DFT results

CrSeBr (P4_2/mmc, tetragonal), double counting: following, kelvin: 600 by PBEsol+DMFT at 600 K -> percentage of magnetic-ion-derived states at the poorer edge of the DMFT gap Eg, reported as 0 if Eg is zero or set by a wide band 51 %
ZnFe6O7 (R-3), double counting: following, kelvin: 600 by PBEsol+DMFT at 600 K -> percentage of magnetic-ion-derived states at the poorer edge of the DMFT gap Eg, reported as 0 if Eg is zero or set by a wide band 0.0 %
CoRh2Zn (Fm-3m), double counting: fixed, kelvin: 600 by PBEsol+DMFT at 600 K with a fixed double counting -> percentage of magnetic-ion-derived states at the poorer edge of the DMFT gap Eg, reported as 0 if Eg is zero or set by a wide band 0.0 %
RaAgO2 (P4/mmm, tetragonal), double counting: following, kelvin: 600 by PBEsol+DMFT at 600 K -> percentage of magnetic-ion-derived states at the poorer edge of the DMFT gap Eg, reported as 0 if Eg is zero or set by a wide band 0.0 %
Rb2CrSe2 (Ibam, orthorhombic), double counting: following, kelvin: 600 by PBEsol+DMFT at 600 K -> percentage of magnetic-ion-derived states at the poorer edge of the DMFT gap Eg, reported as 0 if Eg is zero or set by a wide band 0.0 %
TmCuO3 (R3c, rhombohedral), double counting: following, kelvin: 600 by PBEsol+DMFT at 600 K (remark: 4f levels left out) -> percentage of magnetic-ion-derived states at the poorer edge of the DMFT gap Eg, reported as 0 if Eg is zero or set by a wide band 0.0 %
Fe3PtN (Pm-3m), double counting: fixed, kelvin: 600 by PBEsol+DMFT at 600 K with a fixed double counting -> percentage of magnetic-ion-derived states at the poorer edge of the DMFT gap Eg, reported as 0 if Eg is zero or set by a wide band 0.0 %
Fe3Pd (Fm-3m), double counting: fixed, kelvin: 600 by PBEsol+DMFT at 600 K with a fixed double counting -> percentage of magnetic-ion-derived states at the poorer edge of the DMFT gap Eg, reported as 0 if Eg is zero or set by a wide band 0.0 %
Heusler Ru2MnSi (Fm-3m), double counting: fixed, kelvin: 600 by PBEsol+DMFT at 600 K with a fixed double counting -> percentage of magnetic-ion-derived states at the poorer edge of the DMFT gap Eg, reported as 0 if Eg is zero or set by a wide band 0.0 %